DFT results

We ran r2SCAN on RbSr2CmSn12O16 in P3, #143 and found that its volume is 19 Å3/atom.

When Mg12Cu2Zn7 in P-3, #147 is calculated with r2SCAN, the volume is 18 Å3/atom.

We ran HSE06 on Cs2LiGe3As in P2_13, #198 and found that its calculated minimum direct band gap is 2.29 eV, its calculated band gap with SOC is 2.26 eV, its crystallographic density D_x is 4.22 g/cc and its formation energy with respect to competing phases is 37 meV atom⁻¹.

We ran r²SCAN+U+rVV10 on the NaCu3O4 (211) surface in Pm-3n, #223 and found that its γ_surf is 1.3 J m⁻².

When Ta3Re2 in I4/mmm, #139 is calculated with PBEsol, the shear elastic modulus is 143 GPa and the Young's modulus is 367 GPa.

We ran the study of a defect (r²SCAN, against HSE06's band edges) on the H interstitial (H(i)) in CdBeSe2 in Pna2_1, #33 and found that its defect formation energy E_f (E_F at midgap, most favorable chemical potentials) is 2.08 eV.

When the NiSO4 (111) surface in Cmcm, #63 is calculated with r²SCAN+U, the γ_surf is 0.7 J m⁻².

When SrLaSbS4 in Pnma is calculated with r²SCAN+rVV10, the enthalpy of formation is -1.7 eV atom⁻¹.